First-principles data

Crystal, Symmetry, Case, Functional, Remark, Result
Sc4C2Ge, R3m, on the lattice of In4C2Ge, rev-vdW-DF2, -, average nearest-neighbor distance 2.417 Å; Sc-site bond distance averaged over the first neighbor shell 2.478 Å
trigonal Te, P3121, -, DFT (PBEsol), doubtful, average nearest-neighbor distance 2.928 Å
Cd1 Hg1 S3 Zn1, P3m1, under +2.25% shear between [1-100] and [11-20], DFT (PBEsol), -, average nearest-neighbor distance 2.422 Å; minimum distance from Cd to its nearest neighbors 2.494 Å; longest Cd bond length in the first coordination shell 2.497 Å
C2 Si1 Ti1, P3m1, with the lattice vectors of HfSiC2, DFT (PBEsol), -, average nearest-neighbor distance 2.008 Å; Ti-site bond length averaged over the 4 nearest neighbours 2.081 Å
Au1 Ca6 Mg1, C2/m, with the lattice vectors of Ca6AuAl, DFT (PBE), -, average nearest-neighbor distance 3.161 Å; Mg-site bond length averaged over the 10 nearest neighbours 3.499 Å
TaWS3Se, -, "sheet, +2% uniaxial strain in its plane, at right angles to a shortest lattice vector, other dimensions held", DFT (PBEsol), -, average nearest-neighbor distance 2.444 Å; vertical height h between the lowest and highest atoms 3.243 Å; minimum distance from W to its nearest neighbors 2.416 Å; longest W bond length in the first coordination shell 2.558 Å
lutetium niobate, P-4m2, with the lattice vectors of ScNbO4, r2SCAN meta-GGA, -, average nearest-neighbor distance 2.053 Å; Lu-site bond length averaged over the 4 nearest neighbours 2.113 Å
manganese metagermanate, R3, with the lattice vectors of MnSnO3, DFT (PBEsol), -, average nearest-neighbor distance 1.925 Å; Ge-site bond length averaged over the 6 nearest neighbours 2.095 Å
NbMoTe4, -, sheet, DFT (PBEsol), -, average nearest-neighbor distance 2.726 Å; vertical height h between the lowest and highest atoms 3.823 Å; a-axis length 3.534 Å; cell parameter along the b axis 6.103 Å; Nb-site bond length averaged over the 6 nearest neighbours 2.775 Å
Cd2 Mg1 O5 Zn2, C2/m, "ε = -2.25% along [100], all other strain components zero", DFT (PBE), -, average nearest-neighbor distance 2.125 Å; minimum distance from Zn to its nearest neighbors 2.105 Å; longest Zn bond length in the first coordination shell 2.299 Å
Li7 Sn2, Cmmm, "ε = +1.5% along [010], all other strain components zero", r2SCAN meta-GGA, -, average nearest-neighbor distance 2.748 Å; minimum distance from Sn to its nearest neighbors 2.822 Å; longest Sn bond length in the first coordination shell 3.452 Å
TiSnS3Se, P3m1, "+2.4% biaxial strain in the (0001) plane, other dimensions held", PBE+D3(BJ), -, average nearest-neighbor distance 2.539 Å; minimum distance from Se to its nearest neighbors 2.612 Å; longest Se bond length in the first coordination shell 2.612 Å